Migration of the B interstitial in Al3Ni2 (space group P-3m1) (B on the Ni site with that Ni atom displaced, fastest direction, in the (001) plane, 1 bar each of B2H6 and H2, dilute limit, no compound formation) was studied in r2SCAN+rVV10 + harmonic transition-state theory on rescaled r2SCAN geometries and vibrations (remark: not checked against measurements; the lowest interstitial has a host atom off its site, which may take a high barrier to reach; in the undisturbed crystal it would dissolve less, bind to vacancies more strongly and perhaps move faster; reaching this path from the most stable site may cost more), where its log₁₀ of the permeability Φ (atoms m⁻¹ s⁻¹) at 100 °C equals -4.2 and its log₁₀ of the permeability Φ (atoms m⁻¹ s⁻¹) at 400 °C equals 10.2.